DFT results

MgHgSe2 (Cm); r2SCAN; GH: 15.25 GPa; Young's modulus (Voigt–Reuss–Hill average): 41.46 GPa; VRH Poisson's ratio: 0.360; speed of sound (longitudinal, polycrystalline): 3.498 km s⁻¹; shear sound speed (polycrystalline): 1.637 km s⁻¹; Debye temperature from elastic constants: 180.8 K
Cu₄ICl₃ (P4̄3m, cubic); SevenNet-0 (machine-learned potential); GH: 10.09 GPa; Young's modulus (Voigt–Reuss–Hill average): 28.48 GPa; maximum phonon frequency at Γ (simulation cell): 220.5 cm^-1; CuI–CuCl mixing energy (F4̄3m endmembers as reference): 13.10 meV atom⁻¹; VRH Poisson's ratio: 0.412; speed of sound (longitudinal, polycrystalline): 3.800 km s⁻¹